Y₂NiIr (P2₁/m) was studied in r2SCAN meta-GGA, where its unscreened plasma energy of free electrons equals 3.47 eV, its least unscreened plasma energy over polarisations equals 2.77 eV, its lowest plasmon equals 13.38 eV, its plasmonic quality −ε1/ε2 at 633 nm equals 0.10, its sunlight absorbed by an opaque piece equals 42 % and its daylight through a 10 nm film equals 20 %. Sc₅SnBi₄ (I4/m) was studied in r²SCAN+rVV10, where its unscreened plasma energy of free electrons equals 3.06 eV, its lowest plasmon equals 15.15 eV, its sunlight absorbed by an opaque piece equals 53 %, its daylight through a 10 nm film equals 28 %, its width of hyperbolic range equals 0.00 eV and its mean interband ε2 from 800 to 2500 nm equals 21. Within r2SCAN meta-GGA, Zr₄Ni₃Pd (Pmm2) is found to have a unscreened plasma energy of free electrons of 3.39 eV, a least unscreened plasma energy over polarisations of 3.07 eV, a lowest plasmon of 14.29 eV, a sunlight absorbed by an opaque piece of 42 %, a daylight through a 10 nm film of 23 % and a width of hyperbolic range of 0.00 eV. Ca₂Al₃Ge (R3̄m) was studied in r2SCAN meta-GGA, where its unscreened plasma energy of free electrons equals 4.91 eV, its least unscreened plasma energy over polarisations equals 4.70 eV, its lowest plasmon equals 13.79 eV, its plasmonic quality −ε1/ε2 at 633 nm equals 0.45, its sunlight absorbed by an opaque piece equals 36 % and its daylight through a 10 nm film equals 23 %. Mg₄PtAu (R3̄m) was studied in r2SCAN meta-GGA, where its unscreened plasma energy of free electrons equals 6.16 eV, its least unscreened plasma energy over polarisations equals 5.94 eV, its lowest plasmon equals 8.04 eV, its plasmonic quality −ε1/ε2 at 633 nm equals 1.3, its sunlight absorbed by an opaque piece equals 24 % and its daylight through a 10 nm film equals 28 %. Within r2SCAN meta-GGA, Pd₃Ag (Imm2) is found to have a unscreened plasma energy of free electrons of 5.18 eV, a least unscreened plasma energy over polarisations of 4.83 eV, a lowest plasmon of 7.53 eV, a plasmonic quality −ε1/ε2 at 633 nm of 0.52, a sunlight absorbed by an opaque piece of 33 % and a daylight through a 10 nm film of 26 %. CoNi2Pt (P4/mmm) was studied in r2SCAN meta-GGA, where its unscreened plasma energy of free electrons equals 6.57 eV, its least unscreened plasma energy over polarisations equals 6.51 eV, its plasmonic quality −ε1/ε2 at 633 nm equals 0.34, its sunlight absorbed by an opaque piece equals 31 %, its daylight through a 10 nm film equals 15 % and its width of hyperbolic range equals 0.00 eV. Within r2SCAN meta-GGA, YSc₄ (I4/mmm) is found to have a unscreened plasma energy of free electrons of 2.44 eV, a least unscreened plasma energy over polarisations of 1.48 eV, a lowest plasmon of 12.69 eV, a plasmonic quality −ε1/ε2 at 633 nm of 0.20, a sunlight absorbed by an opaque piece of 47 % and a daylight through a 10 nm film of 37 %. Within r2SCAN meta-GGA, BaPd₂Ag₃ (P6/mmm) is found to have a unscreened plasma energy of free electrons of 4.89 eV, a least unscreened plasma energy over polarisations of 4.68 eV, a lowest plasmon of 6.19 eV, a plasmonic quality −ε1/ε2 at 633 nm of 0.46, a sunlight absorbed by an opaque piece of 43 % and a daylight through a 10 nm film of 43 %. Ca2NiSi (Amm2) was studied in r2SCAN meta-GGA, where its unscreened plasma energy of free electrons equals 2.76 eV, its least unscreened plasma energy over polarisations equals 1.48 eV, its lowest plasmon equals 12.13 eV, its sunlight absorbed by an opaque piece equals 54 %, its daylight through a 10 nm film equals 43 % and its width of hyperbolic range equals 0.54 eV. Hf₃Te₂ (I4/mmm) was studied in r²SCAN+rVV10, where its unscreened plasma energy of free electrons equals 3.07 eV, its least unscreened plasma energy over polarisations equals 1.27 eV, its lowest plasmon equals 18.34 eV, its sunlight absorbed by an opaque piece equals 60 %, its daylight through a 10 nm film equals 39 % and its width of hyperbolic range equals 0.00 eV. Y₂Pd₅Ga₅ (Pmmm) was studied in r2SCAN meta-GGA, where its unscreened plasma energy of free electrons equals 4.88 eV, its least unscreened plasma energy over polarisations equals 4.64 eV, its lowest plasmon equals 13.20 eV, its plasmonic quality −ε1/ε2 at 633 nm equals 0.58, its sunlight absorbed by an opaque piece equals 35 % and its daylight through a 10 nm film equals 42 %. Within r2SCAN meta-GGA, Sc₂AgAl (Fm3̄m) is found to have a unscreened plasma energy of free electrons of 3.42 eV, a lowest plasmon of 12.62 eV, a plasmonic quality −ε1/ε2 at 633 nm of 0.01, a sunlight absorbed by an opaque piece of 49 %, a daylight through a 10 nm film of 32 % and a mean interband ε2 from 800 to 2500 nm of 20. Ca₂Cu₃AgAl₄ (P4̄m2) was studied in r2SCAN meta-GGA, where its unscreened plasma energy of free electrons equals 5.98 eV, its least unscreened plasma energy over polarisations equals 4.54 eV, its lowest plasmon equals 12.49 eV, its plasmonic quality −ε1/ε2 at 633 nm equals 1.1, its sunlight absorbed by an opaque piece equals 24 % and its daylight through a 10 nm film equals 37 %. Within r2SCAN meta-GGA, Gd2Rh2Cd (Immm) is found to have a unscreened plasma energy of free electrons of 3.88 eV, a least unscreened plasma energy over polarisations of 3.55 eV, a lowest plasmon of 11.85 eV, a sunlight absorbed by an opaque piece of 45 %, a daylight through a 10 nm film of 28 % and a width of hyperbolic range of 0.00 eV. Zr₂Au₃Ga (Fmmm) was studied in r2SCAN meta-GGA, where its unscreened plasma energy of free electrons equals 5.02 eV, its least unscreened plasma energy over polarisations equals 3.13 eV, its lowest plasmon equals 13.16 eV, its plasmonic quality −ε1/ε2 at 633 nm equals 0.15, its sunlight absorbed by an opaque piece equals 40 % and its daylight through a 10 nm film equals 22 %. Within r2SCAN meta-GGA, SrMg₄Rh₂ (P4₂/mnm) is found to have a unscreened plasma energy of free electrons of 4.38 eV, a lowest plasmon of 7.99 eV, a plasmonic quality −ε1/ε2 at 633 nm of 0.58, a sunlight absorbed by an opaque piece of 35 %, a daylight through a 10 nm film of 30 % and a width of hyperbolic range of 0.00 eV. Within r2SCAN meta-GGA, CaNi (Pnma) is found to have a unscreened plasma energy of free electrons of 2.89 eV, a least unscreened plasma energy over polarisations of 2.44 eV, a lowest plasmon of 7.38 eV, a plasmonic quality −ε1/ε2 at 633 nm of 0.05, a sunlight absorbed by an opaque piece of 46 % and a daylight through a 10 nm film of 30 %. L12 Pd₃Au was studied in r2SCAN meta-GGA, where its unscreened plasma energy of free electrons equals 6.28 eV, its plasmonic quality −ε1/ε2 at 633 nm equals 0.65, its sunlight absorbed by an opaque piece equals 29 %, its daylight through a 10 nm film equals 26 % and its mean interband ε2 from 800 to 2500 nm equals 35. Within r2SCAN meta-GGA, CoRuP (P4/nmm) is found to have a unscreened plasma energy of free electrons of 2.52 eV, a least unscreened plasma energy over polarisations of 2.43 eV, a sunlight absorbed by an opaque piece of 46 %, a daylight through a 10 nm film of 15 %, a width of hyperbolic range of 0.00 eV and a mean interband ε2 from 800 to 2500 nm of 22. YMgCu₂Ge₂ (P3̄m1) was studied in r2SCAN meta-GGA, where its unscreened plasma energy of free electrons equals 5.00 eV, its least unscreened plasma energy over polarisations equals 4.68 eV, its lowest plasmon equals 15.10 eV, its sunlight absorbed by an opaque piece equals 48 %, its daylight through a 10 nm film equals 32 % and its width of hyperbolic range equals 0.00 eV. Within r2SCAN meta-GGA, Y₂MgCu₉ (R3̄m) is found to have a unscreened plasma energy of free electrons of 3.95 eV, a least unscreened plasma energy over polarisations of 3.79 eV, a lowest plasmon of 10.59 eV, a plasmonic quality −ε1/ε2 at 633 nm of 0.67, a sunlight absorbed by an opaque piece of 31 % and a daylight through a 10 nm film of 31 %. Tl₄As (P4/nbm) was studied in r²SCAN+rVV10, where its unscreened plasma energy of free electrons equals 3.70 eV, its least unscreened plasma energy over polarisations equals 3.01 eV, its lowest plasmon equals 10.61 eV, its plasmonic quality −ε1/ε2 at 633 nm equals 0.14, its sunlight absorbed by an opaque piece equals 38 % and its daylight through a 10 nm film equals 18 %. Y₂Os₂Ge₂B (C2/m) was studied in r2SCAN meta-GGA, where its unscreened plasma energy of free electrons equals 2.78 eV, its least unscreened plasma energy over polarisations equals 1.89 eV, its lowest plasmon equals 17.86 eV, its sunlight absorbed by an opaque piece equals 55 %, its daylight through a 10 nm film equals 31 % and its width of hyperbolic range equals 0.00 eV.